We ran PBEsol on a (110)-oriented surface of Rb<sub>3</sub>CoH<sub>6</sub> in Fm-3m (film 6.0 angstroms in thickness) and found that its ionization energy is 2.1 eV.